{"formula": "[Zn(NH3)3(H2O)3]2+ in water", "case": "geometry: octahedral, multiplicity: 1", "xc": "ωB97M-V/SMD//B3LYP-D4 with 12 explicit outer waters", "total IAO charge of the explicit outer hydration shell [e]": 0.31}
{"formula": "the gas-phase reaction MoCpH(CO)3 + NH3 → MoCp(NH2)(CO)3 + H2", "xc": "ωB97M(2)//PBE0-D3(BJ)", "remark": "not checked against measurements", "enthalpy change of the reaction at 298 K [kJ mol⁻¹]": 87.4}
{"formula": "one Bi atom on free-standing monolayer h-BN with a Stone-Wales defect", "case": "where it lands from above, in a periodic sheet of 72 atoms", "xc": "HSE06+rVV10 on r2SCAN+rVV10 geometries", "remark": "the atom heals the defect", "highest occupied level relative to vacuum on the atom side [eV]": -5.59, "LUMO level, with the atom-side vacuum level as zero [eV]": -2.87}
{"formula": "I-atom loss on electron ionization of gaseous SiHI (products: SiH⁺ + I + 2 e⁻)", "xc": "PBE0-D3(BJ)//ωB97X-D3(BJ)", "remark": "not checked against measurements", "reaction threshold energy from thermochemistry at 0 K [eV]": 11.13}